When orthorhombic BaSbF5 (Pbcm) (gap: G0W0) is calculated with G0W0 from r2SCAN, the calculated lowest direct QP bandgap (G0W0, before subtracting the exciton binding energy) is 8.21 eV.

We ran phonons at Γ and the response to a field (r2SCAN+rVV10) on monoclinic SnGeS2 (P21/m) (temperature: 600, bands: hse06, carriers: electrons, doping: 19) and found that its static dielectric constant used in AMSET is 23.1 and its effective POP energy is 33 meV.

When Rb2TlBi3 (P-3m1) is calculated with r2SCAN+rVV10, the magnetization M is 0.00 μB per atom.

When rhombohedral PdH (palladium monohydride) (R3m) (spin-orbit: if heavy) is calculated with r²SCAN, the logarithmic average phonon frequency ω_log in r2SCAN, including any spin-orbit correction is 19.9 meV, the defect-free London length λL calculated with r2SCAN, including the spin-orbit correction if any is 35 nm, the intrinsic coherence length ξ0 (r²SCAN, SOC-corrected where applicable) is 437 nm, the spread of the SC gap Δ(k) over the FS (r2SCAN, incl. any SOC correction) is 89 % and the r2SCAN λ⟨ω²⟩ with spin-orbit correction where applied is 1798 meV².

When monoclinic ZrTi3N3 (Cm) is calculated with GGA-PBEsol, the enthalpy of formation is -1.73 eV atom⁻¹.

When monoclinic Bi2Ti3O9 (P21) is calculated with r2SCANh, the calculated band gap is 3.30 eV.

We ran r2SCAN+rVV10 on tetragonal KLi2BaBi2Te2 (P4mm) and found that its enthalpy of formation is -1.06 eV atom⁻¹.

When hexagonal MoRe2N (P-6m2) is calculated with r²SCAN, the enthalpy of formation is -0.21 eV atom⁻¹.